Simulation summary

RuMgNd2O6 (P21/c)
functional: DFT-r2SCAN
elastic constant (C44): 89.8 GPa
elastic constant (C55): 70.0 GPa
elastic constant (C66): 73.2 GPa
elastic constant (C15): 12.0 GPa
elastic constant (C25): -10.6 GPa
elastic constant (C35): -3.3 GPa

CsLuF4 (Cmcm)
functional: DFT-r2SCAN
volume: 21 Å³/atom

SrNiOS (P4/nmm)
functional: r2SCAN shifted to the HSE06 gap
refractive index at long wavelengths: 2.13
electronic permittivity: 4.54
refractive index at 589 nm: 2.20
birefringence at long wavelengths: 0.015
birefringence at 589 nm: 0.025
onset of direct absorption at 1 per μm: 3.31 eV

CrTi3V2P6O24 (R3)
functional: r2SCAN+U
electrons per atom (filled shells, Cr 3d): 4.0
band centre from the valence band top (filled shells, Cr 3d): -4.04 eV
electrons per atom (filled shells, Ti 3d): 2.0
band centre from the valence band top (filled shells, Ti 3d): -5.62 eV
electrons per atom (filled shells, V 3d): 3.4
band centre from the valence band top (filled shells, V 3d): -1.08 eV

SnMn2MgO6 (R3)
functional: r2SCAN+U
bulk over shear modulus: 2.19
longitudinal sound speed: 7.16 km/s
transverse sound speed: 3.81 km/s
mean sound speed: 4.26 km/s
Debye temperature: 573 K
minimum lattice thermal conductivity: 1.7 W/(m K)

Sn3MnK2O8 (R3m)
functional: r2SCAN+U
volume: 16 Å³/atom

Ag3Li4KCl12 (Im-3)
functional: DFT-HSE06
sizes of the largest moments within atomic spheres (Ag): 0.29 μB

C14H20O4 (P-1)
functional: r2SCAN+rVV10
formation energy: -0.3 eV/atom

Ni3La2Sb4 (P-4m2)
functional: DFT-r2SCAN
interband ε2 (3 eV): 11
interband ε2 (5 eV): 11

LaAgOSe (P4/nmm)
functional: DFT-r2SCAN
bulk modulus: 74 GPa

HgP2 (P43212)
functional: DFT-HSE06
theoretical band gap: 1.8 eV

FeMgY3 (C2/m)
functional: DFT-r2SCAN
remark: metallic, and in good metals electrons carry most of the heat
bulk over shear modulus: 2.18
longitudinal sound speed: 3.99 km/s
transverse sound speed: 2.13 km/s
mean sound speed: 2.38 km/s
Debye temperature: 235 K
minimum lattice thermal conductivity: 0.51 W/(m K)

Cu3Zn3(AsO4)4 (P21/c)
functional: r2SCAN shifted to the HSE06 gap
refractive index at 589 nm (nearly perpendicular to the bc plane): 1.80
refractive index at 589 nm (along b): 1.87
refractive index at 589 nm (at 9° from c): 1.92

Sc2CeK2Se6 (C2/m)
functional: r2SCAN+rVV10
nearest neighbours (Sc–Se): 2.73 Å
nearest neighbours (Ce–Se): 2.84 Å
nearest neighbours (K–Se): 3.24 Å

Ga2Sc3 (P4/mbm)
functional: DFT-r2SCAN
unscreened plasma energy of free electrons: 2.34 eV
least unscreened plasma energy over polarisations: 1.87 eV
lowest plasmon: 14.09 eV
plasmonic quality −ε1/ε2 at 633 nm: 0.53
sunlight absorbed by an opaque piece: 44 %
daylight through a 10 nm film: 43 %

CaCs4Cl6 (R-3c)
functional: r2SCAN+rVV10
distance to the next valence band: 0.00 eV